Computed values

monoclinic hafnium(IV) oxide (space group P2$_1$/c), nearest-neighbor $\mathrm{Ba_{Hf}}$–$\mathrm{Ti_{Hf}}$ pair, charge -3, spin 1/2, about C1 symmetry, nucleus: O with 3 Hf at 2.13 to 2.23 Å and 1 Ti at 2.24 Å, 2.24 Å from the atom with the most spin / HSE / ¹⁷O A-tensor eigenvalue of smallest magnitude 0.03 MHz / intermediate-magnitude principal value of the ¹⁷O hyperfine tensor -0.47 MHz / ¹⁷O HFC principal value A$_{ii}$ (greatest in magnitude) -6.13 MHz / A$_{iso}$^core(¹⁷O) 0.51 MHz
Zn-alloyed rock-salt MgO containing 2 Zn in place of Mg per 16 formula units, one quasi-random cell, stress-free, space group Fmmm / HSE06 on r²SCAN+rVV10 geometries (remark: not checked against measurements) / calculated band-gap energy 5.9 eV
alpha-quartz SiO2 (space group P3221), Ga on Si's site next to interstitial Cu, charge +1, spin 1/2, about C1 symmetry, nucleus: Si with 4 O at 1.59 to 1.64 Å, 2.82 Å from the atom with the most spin / PBEsol on HSE06 geometries / atomic spin population (Voronoi partitioning) 0.002 electrons
adsorbed C atom on O-precovered Mo(321), O precoverage 18.9 × 10¹⁴ cm⁻², 1.11 nm² cell / rev-vdW-DF2 (remark: this method missed its lab check on clean surfaces; the surface itself rearranges; the layer rearranges into a higher form than its reference, and a lower one may exist; the layer has a lower arrangement that the search missed; may include a further rebuilding of the surface) / formation energy referenced to gas-phase CH$_4$ and H$_2$ 0.82 eV / ΔE$_{ads}$ relative to the clean surface (positive = weaker adsorption) -0.17 eV
amorphous phase of In-Ga-Zn-O with 3:1:2 cation stoichiometry, O atom (bonded to 2 In, 1 Ga and 1 Zn; 3.43 Å from the defect) at an O vacancy (charge +2; the missing O was bonded to 4 In; nearest metals In at 2.3 Å, In at 2.4 Å, In at 2.5 Å, In at 2.6 Å and Ga at 3.5 Å) / HSE06 on r²SCAN geometries (remark: such values missed their lab check; a learned potential made the glass) / ¹⁷O C_Q 2.61 MHz
4H-SiC (P63mc) with V on 1.56% of the Si sites (7.6×10²⁰ cm⁻³), periodic array of neutral dopants, site beside 4 C (quasi-cubic), at the undoped r2SCAN lattice, site symmetry m, no spin-orbit coupling / TASK on r²SCAN geometries (remark: not checked against measurements) / calculated E$_C$ − E$_V$ of the undoped host 2.955 eV
Co_i in amorphous As$_2$Se$_3$, charge 0, mean over cells' lowest sites / r²SCAN (remark: this method missed its lab check; a learned potential made the glass; the guest binds to a flaw of the glass in some cells) / separation of the cobalt atom from its closest neighbor 2.32 Å
entrance-channel complex of the gas-phase Al(CH$_3$O)(CH$_3$)Cl + CH$_3$OH → Al(CH$_3$O)$_2$Cl + CH$_4$ protolysis, singlet / PBE0-D3(BJ)//ωB97X-D3(BJ) (remark: not checked against measurements) / H − H(separated reactants) at 298 K -93.5 kJ mol⁻¹
InAlP$_2$:Ge (P-4m2, 12.5% of Al sites, [Ge] = 1.4×10²¹ cm⁻³), ordered alloy, periodic array of neutral dopants, at the undoped r2SCAN lattice, no spin-orbit coupling / LAK on r²SCAN geometries (remark: not checked against measurements) / VBM energy of the doped crystal relative to the pristine VBM, after alignment at the host cores -0.027 eV / unfolded weight at the valence band edge E$_v$ 99 % / Ge character of the VBM 0.7 % / VBM spin splitting (minority − majority) 0.033 eV / conduction-band shift ΔE$_c$ relative to the undoped crystal, aligned at the host cores -0.043 eV / conduction-band-edge spectral weight after doping 99 %
orthorhombic Sb2Se3 (space group Pnma), Sr on Sb's site, on the 4c site with 6 Se neighbours at a mean 2.95 Å, with the pure elements as reservoirs / r²SCAN+rVV10 with HSE06 band edges (remark: not checked against measurements) / E$_{form}$ (E$_F$ at midgap) -3.88 eV / favored charge state for the Fermi level at the gap center -1 e
Al/Cu-terminated η2-CuAl(001) slab (axes b < c < a) with adsorbed atomic O, 1.23 nm² cell / rev-vdW-DF2 (remark: not checked against measurements; the surface itself rearranges; at best metastable in rev-vdW-DF2; may be far too high, as forms that rebuild the surface were set aside) / mean reaction energy per adsorbate for forming the adlayer from O$_2$(g), at 10.6 nm⁻² -3.87 eV
amorphous In-Ga-Zn oxide (In:Ga:Zn = 1:2:1), Ga atom (bonded to 4 O; 2.55 Å from the defect) at interstitial H (charge -1; as H on metal; nearest metals Zn at 1.7 Å, Ga at 1.9 Å, Zn at 2.4 Å, Ga at 2.5 Å and In at 3.4 Å) / r²SCAN (remark: not checked against measurements; a learned potential made the glass; usually not the lowest form at this charge; without the cell's charged background, about 0.2 eV higher per unit of positive charge; with the core hole its sign may differ) / initial-state Ga 1s core-level binding energy shift relative to the Ga average in the defect-free film -0.02 eV / initial-state contribution to the Ga 1s binding energy shift, referenced to the same atom with no defect present 0.08 eV
amorphous Ga-Zn mixed oxide with a molar Ga-to-Zn ratio of 1:5, O atom (neighbours Zn at 2.01 Å (which has 4 O), Zn at 2.01 Å (4 O), Zn at 2.02 Å (4 O), Zn at 2.06 Å (4 O)), defect-free, quenched sample 4 / LAK ΔSCF on r²SCAN geometries (remark: not checked against measurements; a learned potential made the glass) / ΔBE(O 1s) relative to the O mean in the defect-free film 0.12 eV
oxygen interstitial (O_i) in the vicinity of the SiO$_2$–4H-SiC(1-100) interface, 1.8 Å into the 4H-SiC from interface 2, bonded to 1 C + 1 Si at charge +2, bonded to 3 Si at charge -2 / HSE (remark: one site in one model; a metastable level; includes a wider rearrangement of the stack; this method missed its lab check) / ε(-1/-2) − E$_{VBM}$, 4H-SiC 2.00 eV / depth of the -1/-2 charge transition level below the conduction band edge of 4H-SiC 1.13 eV / thermodynamic transition level ε(-1/-2) relative to the valence band maximum of amorphous SiO$_2$ 4.50 eV / depth of the (-1/-2) defect level below the conduction band edge of amorphous SiO$_2$ 2.97 eV
antipolar orthorhombic (Pbca) HfO2 with Tm on 12.5% of the cation sites and compensating vacancies on 3.12% of the O sites, stress-free, one quasi-random Hf28Tm4O62 cell / GGA-PBEsol (remark: not checked against measurements) / pseudocubic lattice parameter, shortest axis 5.033 Å / intermediate pseudocubic lattice parameter 5.100 Å / longest pseudocubic axis 5.234 Å
a-Si$_2$N$_2$O terminated by NH$_2$ (1.7 nm⁻²), OH (3.4 nm⁻²) and NH (3.4 nm⁻²), C atom (bonded to H and 2 C) of intact adsorbed hexafluoroacetylacetone (enol), coverage 0.85 per nm² / HSE06 ΔSCF on r²SCAN+rVV10 geometries (remark: its lab check passed, but had no case like this; one small patch, and a learned potential made the glass; the surface is metastable, as it has a lower form; at best metastable, as a reacted form is lower) / C 1s binding energy (referenced to the vacuum level of the adsorbate-free surface, calibrated to one measured line) 289.75 eV
amorphous phase of In-Ga-Zn-O with 2:1:3 cation stoichiometry, Ga atom (with a share of the trapped electrons; neighbours O at 1.86, 1.88 and 1.94 Å; nearest metal Zn at 2.53 Å; 1.56 Å from the defect) at an O vacancy (charge 0; the missing O was bonded to 1 Ga and 3 Zn; nearest metals Ga at 1.6 Å, Zn at 1.7 Å, Zn at 1.9 Å, Zn at 2.4 Å and Zn at 3.4 Å) / r²SCAN (remark: such values missed their lab check; a learned potential made the glass) / nuclear quadrupole coupling constant C_Q of ⁷¹Ga 14.7 MHz / quadrupolar asymmetry parameter η$_Q$ 0.14
β-phase Si$_3$N$_4$(0001) with surface densities of 6.0 nm⁻² for fluorine and 6.0 nm⁻² for NH, ligand transfer F* + Hhfac → hfac* + HF, which hands hfac to a top Si atom (originally bonded to 3 N and 1 F), 1.50 nm² cell / r²SCAN+rVV10 (remark: not checked against measurements; the product has a lower form) / ΔE$_{rxn}$ (separated reactants → separated products) 0.98 eV / energy change on desorption of the gaseous product 0.63 eV
(110) surface of silicon with every outermost atom terminated by a single hydrogen atom, etch step H2O2(g) → H2O (near the surface, with no covalent bond to it) + O (on the site's own Si and its neighbour H), with the surface's Si-H (the named bond) parted (the first reaction of H2O2 near the Si-H end group's bond of (*Si)(*SiH)2SiH), 1.25 nm² cell / transition-state theory on RPBE//r²SCAN+rVV10 (remark: r2SCAN+rVV10 missed its lab check on barriers; another bond may react more easily) / log10 reaction rate (s⁻¹ per free site, from gas, 1 Torr, 25 °C) -11.4 / log10 reaction rate (s⁻¹ per free site, from gas, 1 Torr, 250 °C) -5.1 / log10 reaction rate (s⁻¹ per free site, from gas, 1 Torr, 600 °C) -1.5
amorphous In-Ga mixed oxide with a molar In-to-Ga ratio of 3:1, Ga atom (bonded to 5 O at 1.85 to 2.28 Å), defect-free, quenched sample 6 / r²SCAN (remark: such values missed their lab check; a learned potential made the glass; the sign means little, as η is near 1) / nuclear quadrupole coupling constant C_Q of ⁷¹Ga 17.7 MHz / quadrupolar asymmetry parameter η$_Q$ 0.92
amorphous In-Ga mixed oxide with a molar In-to-Ga ratio of 1:5, O atom (bonded to 3 Ga; to 1 In and 2 Ga without the defect; 2.49 Å from the defect) at an O vacancy with two H 3.9 and 4.1 Å away (charge 0; as two H on metals; the missing O was bonded to 3 Ga; the metals nearest to the vacant site are Ga at 2.1 Å, Ga at 2.1 Å, Ga at 2.8 Å, Ga at 2.9 Å and Ga at 2.9 Å) / r²SCAN (remark: such values missed their lab check; a learned potential made the glass; includes a lasting rearrangement of the glass) / ¹⁷O C_Q 6.32 MHz / quadrupolar asymmetry parameter η$_Q$ 0.35
aqueous cleavage of the Si-Si bond of SiH(OSiH3)2-SiH3 (a cluster model of silicon's native oxide) by water (helped by H3PO4), 3 further explicit waters, etchant at 1 mol/L, associative path / r²SCAN-D4/SMD//B3LYP-D4 (remark: this method missed its lab check) / reactant-complex free energy at 25 °C, referenced to the free reactants 30.4 kJ mol⁻¹ / Gibbs free energy of the first transition state (Si-O bond formation and H transfer) relative to the separated reactants at 25 °C 78.9 kJ mol⁻¹ / Gibbs free energy of the intermediate (adduct) relative to the separated reactants at 25 °C 65.7 kJ mol⁻¹ / second transition-state free energy at 25 °C for silicon–silicon bond cleavage with 2 hydrogen transfers, referenced to infinitely separated reactants 105.2 kJ mol⁻¹ / G(product complex) − G(separated reactants) at 25 °C -86.8 kJ mol⁻¹
beta-Ga2O3 (space group C2/m), Cd on Ga's site, on the Ga site with 6 O neighbours at a mean 2.00 Å, net spin 1 μB at charge 0 and 0 μB at charge -1 / HISS (remark: this method missed its lab check) / (−1/0) CTL above the VBM 1.43 eV / (−1/0) CTL below the CBM 3.96 eV
N-on-O substitutional defect near the amorphous SiO$_2$/amorphous InGaZnO$_4$ heterointerface, 6.5 Å into the amorphous InGaZnO4 from interface 1, at a site bonded to 1 Ga + 1 In + 1 Zn / TASK (remark: one site in one model; includes a wider rearrangement of the stack; not converged with the cell's size; an unsure charge correction; its depth differs with its charge; the same calculation in HSE06 missed its lab check) / defect effective U parameter centered on charge state +2 0.69 eV
amorphous Ga-Zn mixed oxide with a molar Ga-to-Zn ratio of 5:1, Ga atom (bonded to 5 O at 1.84 to 2.34 Å), defect-free, quenched sample 8 / r²SCAN (remark: such values missed their lab check; a learned potential made the glass; the sign means little, as η is near 1) / nuclear quadrupole coupling constant C_Q of ⁷¹Ga 10.9 MHz / quadrupolar asymmetry parameter η$_Q$ 0.91
adsorbed Si$_2$Cl$_6$ on clean GaN(10-10), coverage 1.01 per nm², reacted: split into Si2Cl4 (on Ga and N) and 2 × Cl (on Ga), 2 Si-Cl bonds opened / HSE06-D3//r²SCAN+rVV10 (remark: not checked against measurements; other products may be lower) / ΔE$_{ads}$, reactive, from the gas phase (exothermic < 0) -5.74 eV
untwisted (0°) GaS bilayer with AbbA BccB interlayer registry, under a vertical pressure of 4 GPa, sites lettered from the bottom, anions in capitals / rev-vdW-DF2 (remark: not checked against measurements) / interlayer separation measured between the facing planes of atoms 2.699 Å / electrostatic potential step Δφ across the slab (vacuum above minus below) -37.0 mV / ω$_{shear}$ (rigid layers) 28.8 cm-1 / ω$_{LBM}$ (rigid layers) 52.9 cm-1 / change in average atomic-site electrostatic potential from the bottom layer to the top layer -36.7 mV
zircon (ZrSiO$_4$), nearest-neighbor $\mathrm{La_{Zr}}$–$\mathrm{Y_{Zr}}$ pair, charge 0, spin 1, about C1 symmetry, nucleus: Zr with 8 O at 2.05 to 2.30 Å, 2.12 Å from the atom with the most spin / PBEsol on HSE06 geometries (remark: the defect's images may have set the spin's place; the isotropic part is numerically unsure by about 3 MHz; the isotropic part lacks core polarization) / ⁹¹Zr isotropic hyperfine coupling constant 3.75 MHz
slab model of the orthorhombic Pca21 ZrO$_2$ (111) surface (free-standing, 6 cation layers), polar axis c, with 1 × (OH⁻ added on the positive face and H⁺ added on the negative face), doped with 1 Sr for Zr and 1 O vacancy per 46 Å² cell, dopants in the middle layers / one-shot HSE06 on r²SCAN+rVV10 orbitals and geometries (remark: not checked against measurements; the doped film is only metastable) / solution energy relative to rock-salt SrO and monoclinic ZrO$_2$ 0.923 eV per Sr
gallium interstitial near the heterointerface of an amorphous Al$_2$O$_3$ film on amorphous InGa$_3$Zn$_2$O$_8$, 6.8 Å into the amorphous InGa3Zn2O8 from interface 1, bonded to 4 O at charge +3, bonded to 1 In + 3 O at charge +1 / HSE (remark: one site in one model; one charge is only metastable; includes a wider rearrangement of the stack; not converged with the cell's size; this method missed its lab check; includes rebonding) / vertical charge transition level above the VBM of amorphous InGa$_3$Zn$_2$O$_8$ (charge +2 → +3) 0.66 eV / relaxation energy after the vertical transition from charge +2 to +3 3.66 eV / ΔQ (+3/+2) 35.7 amu^½ Å
amorphous Al3O3N, reaction Al-O + NH3 → Al-NH2 + H-O of one molecule with one Al-O bond, at one 1.78 Å bond picked for a low transition state and for a low product, with the attacked Al bonded to 4 O and 1 N, and the leaving O to 3 Al at angles of 131° and 134° to the bond / r²SCAN on r²SCAN+rVV10 geometries (remark: barely checked against measurements; a learned potential made the glass; other bonds change too; probably about 0.2 eV too low, to judge by coupled cluster on molecules; the search is unsure in glasses with a metal; the attacked bond doesn't fully break) / transition-state energy relative to the gas-phase molecule and pristine glass 1.42 eV
HfZrO4 (space group Pc), W on Hf's site next to a vacancy of O, polar orthorhombic phase, Hf and Zr in alternate (001) planes, charge -1, spin 1/2, on the O site with 1 Hf and 2 Zr at a mean 2.11 Å, about C1 symmetry, nucleus: Zr with 6 O at 2.02 to 2.27 Å, 3.1 Å from the atom with the most spin / DD-PBE0 on HSE06 geometries (remark: hardly checked against measurements for such a metal; this charge is never the stable one; the ground state is unsure; the isotropic part is numerically unsure by about 3 MHz; the isotropic part lacks core polarization) / ⁹¹Zr isotropic hyperfine coupling constant 3.25 MHz